Task: estimate the DFT (PBEsol) result for InP.
Answer: m<sub>e</sub>* 0.04 mₑ
In experiments on it, the electron mass is 0.077 m_e (zincblende, 300 K).

Task: estimate the DFT (PBE) result for Y<sub>3</sub>Sc<sub>2</sub>InN<sub>6</sub> (P3m1, trigonal).
Answer: m<sub>e</sub>* 0.35 mₑ

Q: What does DFT (PBEsol) give for tetragonal LiInO<sub>2</sub> (+1.2% (001) biaxial strain)?
A: The m<sub>e</sub>* is 0.30 mₑ.

Task: estimate the DFT (PBE) result for PbGeO<sub>2</sub> (Cmc2<sub>1</sub>, orthorhombic).
Answer: m<sub>e</sub>* 0.35 mₑ

Task: estimate the SCAN result for YNbO4 (P-4m2) (at 5 GPa) (remark: doubtful).
Answer: m<sub>e</sub>* 0.68 mₑ

Q: What does r²SCAN+rVV10 give for HfGeTi2O8 (Pmm2) (-2% biaxial strain in the (001) plane) (remark: doubtful)?
A: The m<sub>e</sub>* is 4.08 mₑ.

Task: estimate the r2SCAN meta-GGA result for Ti2SnSiO8 (Pmmm) (at 8 GPa).
Answer: m<sub>e</sub>* 0.94 mₑ

Q: What does DFT (PBE) give for GeSiO4 (P21) (+1.5% biaxial strain in the (001) plane)?
A: The m<sub>e</sub>* is 0.60 mₑ.

Q: What does r2SCAN meta-GGA give for HfTiO<sub>4</sub> (Pc, monoclinic) (uniaxially strained by -0.75% along [001]) (remark: doubtful)?
A: The m<sub>e</sub>* is 2.86 mₑ.

Q: What does GFN1-xTB (tight binding) give for SnSi5C6 (P3m1) (+2.4% uniaxial strain along [0001], other dimensions held)?
A: The m<sub>e</sub>* is 0.84 mₑ.

Task: estimate the DFT-LDA result for PbSiN2 (P3m1) (+1% biaxial strain in the (0001) plane, other dimensions held) (remark: doubtful).
Answer: m<sub>e</sub>* 0.60 mₑ

Q: What does DFT (PBE) give for ZnSO<sub>4</sub> (F-43m, cubic)?
A: The m<sub>e</sub>* is 0.51 mₑ.

Task: estimate the r²SCAN+D3(BJ) result for GeF<sub>4</sub> (I4/mmm, tetragonal) (pressurized to 2 GPa).
Answer: m<sub>e</sub>* 0.64 mₑ

Q: What does SCAN give for RbBiO<sub>2</sub> (R-3m, rhombohedral)?
A: The m<sub>e</sub>* is 0.34 mₑ.

Task: estimate the mBJ result for Mg3CdZn2S6 (Pm).
Answer: m<sub>e</sub>* 0.30 mₑ

Q: What does PBE+D3(BJ) give for K<sub>2</sub>Be<sub>2</sub>AsSb (P-6m2, hexagonal)?
A: The m<sub>e</sub>* is 0.45 mₑ.